Computed values

bixbyite In2O3 (Ia-3), Al on In's site next to Mo on In's site, charge +1, spin 1, on the In site with 6 O at a mean 2.18 Å and the In site with 6 O at a mean 2.19 Å, about C1 symmetry, nucleus: In with 6 O at 2.12 to 2.26 Å, 3.3 Å from the atom with the most spin by DD-PBE0 on HSE06 geometries => ¹¹⁵In nuclear quadrupole coupling constant 143 MHz, Voronoi spin population of the atom 0.009 electrons